Computed values

r²SCAN gives Ag2Au3Zn3 (space group Immm) a crystal density of 12.98 g/cm^3, a decomposition energy ΔE$_{d}$ (compound minus competing phases) of 29 meV per atom, a cohesive energy E$_{c}$ of 2.71 eV per atom and a N(E$_{F}$) of 0.27 per eV per atom.